Calculated properties

r2SCAN+U run on PbMnS2O8 (P4_32_12) finished: highest phonon frequency = 1216 cm-1, highest longitudinal phonon frequency at gamma = 1216 cm-1, mean phonon frequency = 462 cm-1, Debye temperature of the mean phonon frequency = 885 K, widest phonon gap = 325 cm-1, zero point energy = 85.8 meV/atom
r2SCAN run on Sr3In11 (Immm) finished: rms displacement along one axis at 0 K (Sr) = 0.050 Å, rms displacement along one axis at 0 K (In) = 0.047 Å